Calculated properties

crystal	symmetry	system	method	remark	result
amorphous Ga-Zn oxide (Ga:Zn = 2:1)	-	Zn atom (neighbours O at 1.92, 1.95, 1.95 and 1.96 Å; nearest metal Zn at 2.78 Å), defect-free, quenched sample 7	DFT-r2SCAN	not checked against measurements; a learned potential made the glass	initial-state Zn 1s core-level binding energy shift relative to the Zn average in the defect-free film 0.10 eV
Ir(cyclo[CH$_{2}$CH$_{2}$CHCHCH$_{2}$CHCHCH])(C5H4Et)/Ir(100)	-	-	rev-vdW-DF2	an adsorbate's ring lies on the surface, and has nearly left its metal	shortest bond between an Ir atom of the adsorbate and an Ir atom of the surface 2.57 angstrom; minimum adsorbate–surface C–Ir distance 2.12 angstrom; max. C-C bond length (adsorbate) 1.54 angstrom; longest Ir–C bond in the adsorbed species 2.20 angstrom
one V atom on free-standing monolayer 1H-WSe2 with two neighbouring Se vacancies in the upper face	-	-	rev-vdW-DF2 on r²SCAN+rVV10 geometries	the same calculation in r2SCAN+rVV10 missed its lab check	E$_{b}$ at the lowest-energy site, relative to the free atom (positive = bound) 4.48 eV; transition-state energy for penetration relative to the free atom -1.83 eV; energy of the lowest-energy site referenced to the adatom on the pristine sheet -2.71 eV; transition-state energy for passing through the sheet, relative to an adatom on the pristine sheet -0.07 eV
gaseous TeCl(OMe)	-	name: chloro(methoxo)tellurium	binary-encounter-Bethe (BEB) theory on G0W0 levels//ωB97X-D3(BJ)	not checked against measurements	total cross section for ionization by electron impact at 70 eV 13.3 Å²; total cross section for ionization by electron impact at 100 eV 12.7 Å²; total cross section for ionization by electron impact at 200 eV 9.84 Å²; total cross section for ionization by electron impact at 500 eV 5.66 Å²; total cross section for ionization by electron impact at 1000 eV 3.40 Å²
amorphous GaZnO_x (Ga/Zn = 5/1)	-	O atom (bonded to 2 Ga and 1 Zn; 2.89 Å from the defect) at an O vacancy (charge +2; the missing O was bonded to 3 Ga; nearest metals Ga at 2.0 Å, Ga at 2.1 Å, Ga at 2.7 Å, Ga at 2.9 Å and Ga at 3.3 Å)	DFT-r2SCAN	such values missed their lab check; a learned potential made the glass; includes a lasting rearrangement of the glass	NQCC C_Q for ¹⁷O 6.07 MHz; asymmetry parameter of the nuclear quadrupole interaction 0.59
GaN	-	rhenium incorporated on the gallium sublattice, charge 0, atom: Ga with 4 N at 1.95 to 1.99 Å, 5.0 Å from the defect	r²SCAN ΔSCF	such values missed their lab check, which had only other elements	E$_{B}$(Ga 2p) − E$_{B}$(Ga 2p, perfect crystal) 0.12 eV; initial-state term of ΔE$_{B}$(Ga 2p) (defective minus perfect crystal) 0.14 eV; screening contribution to the Ga 2p binding-energy shift with respect to the pristine crystal -0.02 eV
an α-In2Se3-type monolayer of Ga2SeTe2 (Se-Ga-Te-Ga-Te from the bottom)	-	the polar form is the one with its fourfold metal below, in the reversed form with its fourfold metal above, on the polar form's lattice	DFT-r2SCAN	not checked against measurements; the gap closes away from the polar form, so it's sensitive to the k-mesh; the polar form is unstable	ΔE$_{tot}$ w.r.t. the polar polymorph 25.60 meV per 5-atom cell
ZrO$_{2}$ (polar orthorhombic Pca2₁) doped with Tb on 12.5% of the cation sublattice and charge-balanced by vacancies on 3.12% of O sites	-	relaxed lattice parameters and positions (zero stress), one Zr$_{28}$Tb$_{4}$O$_{62}$ SQS, no configurational averaging	DFT-HSE06	not checked against measurements; a more distorted form of the stress-free polar phase is lower; 4f levels left out	computed energy gap (counting any defect levels) 5.09 eV
gas-phase ion-pair formation e⁻ + CoCp(py) → Co(py)⁺ + Cp⁻ + e⁻	-	py: pyridine	ωB97M-V//ωB97X-D3(BJ)	not checked against measurements	thermodynamic energy threshold E$_{thr}$ at 0 K 7.20 eV
α-cristobalite SiO$_{2}$(101) surface with 4.9 single silanol groups per nm²	-	O atom (in ClH2NOV; bonded to V; accepting 2 H bonds from O) of the adsorbed product of the step O-VOCl2* + NH3 → O-VOCl(NH2)* + HCl (earlier: VOCl3 binds at O-H and loses Cl as HCl), adsorbed at an areal density of 0.61/nm²	r²SCAN ΔSCF on r²SCAN+rVV10 geometries	not checked against measurements; the product may have lower forms	chemical shift ΔE$_{b}$ of the oxygen 1s binding energy relative to oxygen bonded to vanadium in VOCl$_{3}$ vapour -1.13 eV; O 1s CLS in the initial-state approximation, relative to O bonded to V in isolated VOCl$_{3}$ molecules -0.51 eV; core-hole screening part of the O 1s CLS relative to O bonded to V in an isolated VOCl$_{3}$ molecule -0.62 eV
Al(CH3)Cp adsorbed on Al-terminated Ni2Al3(10-11)	-	-	rev-vdW-DF2	-	ΔΦ upon adsorption (1 adsorbate per 1.21 nm²) -0.15 eV; highest harmonic wavenumber of the adsorbate 3070 cm⁻¹
amorphous In-Zn oxide (In:Zn = 1:1)	-	Zn atom (bonded to 4 O at 1.93 to 2.08 Å), defect-free, quenched sample 5	DFT-r2SCAN	such values missed their lab check; a learned potential made the glass	⁶⁷Zn C_Q -17.1 MHz; asymmetry parameter of the nuclear quadrupole interaction 0.33
alpha-CaF$_{2}$	-	interstitial gold atom, at the lowest point of the migration energy curve	DFT-PBEsol	not checked against measurements	elastic dipole P at charge +1, Fermi level at the valence band maximum, with P$_{ij}$ = P δ$_{ij}$ (positive for expansion of the host) 11.2 eV
aqueous cleavage of the Si-H bond of Si-H at a corner of a ten-atom cage cut from silicon and capped with H, as on a (111) face (a cluster model of silicon) by F⁻ with NH4⁺	-	with 3 extra water molecules treated explicitly, 1 mol L⁻¹ preassembled etchant, via an associative pathway	r²SCAN-D4/SMD//B3LYP-D4	this method missed its lab check	maximum Gibbs energy rise from the reactants or any minimum to a later transition state at 25 °C 119.3 kJ mol⁻¹; log10 k (Eyring, per bond, k in s⁻¹, 25 °C, 1 M preassociated etchant) -8.1
Cu	Fm$\bar{3}$m, no. 225	under [211] uniaxial tensile stress	RPBE	-	true stress at 1% elongation 1.23 GPa; true stress at 2.5% elongation 3.03 GPa; true stress at 5% elongation 5.70 GPa; true stress at 7.5% elongation 7.83 GPa
cubic diamond (C)	-	substitutional aluminum dopant complexed with a substitutional silicon dopant, energetically preferred configuration in each charge state	DD-r²SCAN	the pair may not be bound	trap level E$_{t}$ − E$_{v}$ (0/1-) 3.32 eV; pressure dependence of the (0/-1) level above E$_{V}$, d(E$_{T}$ − E$_{V}$)/dP 11 meV/GPa; pressure derivative of the (0/-1) level depth below the conduction-band minimum -6 meV/GPa
6-layer stack of BN in Ab Bc Ab Ca Bc Ca stacking	-	stacking notation starts at the bottom, capitals mark anions	optB86b-vdW	not checked against measurements	ΔV (electrostatic potential averaged over atomic sites, layer 2 − layer 1, counted from the bottom) 157.0 mV; ΔV (electrostatic potential averaged over atomic sites, layer 3 − layer 2, counted from the bottom) -138.7 mV; ΔV (electrostatic potential averaged over atomic sites, layer 4 − layer 3, counted from the bottom) -146.5 mV; ΔV (electrostatic potential averaged over atomic sites, layer 5 − layer 4, counted from the bottom) -141.8 mV; ΔV (electrostatic potential averaged over atomic sites, layer 6 − layer 5, counted from the bottom) 112.5 mV
reaction HI* → H* + I* on Al/Cu-terminated η2-CuAl(001) (axes b < c < a)	-	-	harmonic transition-state theory on optB88-vdW//rev-vdW-DF2	the same calculation in rev-vdW-DF2 missed its lab check on barriers; the saddle is mainly another motion than the bond's breaking	log10(k$_{1}$/s⁻¹), forward step, T = 200 °C 11.9; log10(k$_{1}$/s⁻¹), forward step, T = 300 °C 12.0; log10(k$_{1}$/s⁻¹), forward step, T = 400 °C 12.1; common logarithm of the rate constant of the back reaction in s⁻¹ per site, at 300 °C and unit coverages -3.5; log₁₀ of the surface reaction probability per collision from the gas phase at 300 °C -0.1
aqueous-phase hydrolysis of the In-As linkage by H$_{3}$O⁺ in the In(OH)$_{2}$(H$_{2}$O)-AsH$_{2}$ cluster representing InAs	-	reactants plus 3 explicit H2O, etchant conc. 1 M, hydrolysis route	ωB97M-V/SMD//B3LYP-D4	this method missed its lab check; includes the metal's uptake of water; the metal may hold too few waters	electronic energy of the first transition state relative to the separated reactants (3 H transfers) -7.5 kJ/mol
Nb self-diffusion along the Σ5 (210)[001] symmetric tilt grain boundary in bcc Nb	-	-	DFT-r2SCAN	this method missed its lab check	E$_{m}$(V_Nb) along [001] 0.64 eV; E$_{m}$(V_Nb) along [1$\bar{2}$0] 1.42 eV; Nb self-interstitial migration energy along [001] 0.01 eV
amorphous InZnO_x (In/Zn = 1/5)	-	O atom (neighbours Zn at 2.07 Å (which has 3 O), Zn at 2.11 Å (5 O), Zn at 2.11 Å (4 O), Zn at 2.14 Å (4 O), In at 2.24 Å (6 O); 2.58 Å from the defect) at an O vacancy (charge 0; the missing O was bonded to 4 Zn; nearest metals Zn at 1.7 Å, Zn at 1.7 Å, Zn at 1.8 Å, Zn at 2.4 Å and Zn at 3.2 Å)	r²SCAN ΔSCF	not checked against measurements; a learned potential made the glass	O 1s core-level shift (CLS) from the mean O binding energy in the pristine film -0.17 eV
sphalerite (ZnS)	-	interstitial arsenic atom, dopant-favourable growth limit, μ_As − μ_As(elemental) = 0 eV	r²SCAN with HSE06 band edges	a lower state may be missing; an unsure finite-size correction; the guest may have taken a host atom's site; not checked against measurements	energy of formation for net charge +3 with the electron chemical potential at the VBM 1.36 eV
Ge	-	substitutional bismuth dopant complexed with a substitutional indium dopant, at the measured lattice, charge 0, atom: Bi with 3 Ge at 2.67 Å and 1 In at 2.81 Å, part of the defect	r²SCAN ΔSCF	such values missed their lab check, which had only other elements; one k-point can split like atoms by about 0.3 eV; the frozen core may make Bi's shifts too large	Bi 4f BE shift referenced to the bismuth-on-germanium defect with charge +1 -0.52 eV; Bi 4f BE shift due to initial-state effects, relative to the Bi-on-Ge defect at q = +1 -0.54 eV; final-state relaxation contribution to the Bi 4f BE shift (reference: Bi on the Ge sublattice at charge +1) 0.02 eV
AlN	-	ruthenium incorporated on the aluminum sublattice, charge 0, spin 1/2, about C1 symmetry, nucleus: N with 3 Al at 1.84 to 1.88 Å and 1 Ru at 2.02 Å, 2.02 Å from the atom with the most spin, the lower in isotropic coupling's size of 2 such	r²SCAN on HSE06 geometries	-	e²Qq/h (¹⁴N) 1.72 MHz; net spin within the atom's Voronoi cell 0.071 electrons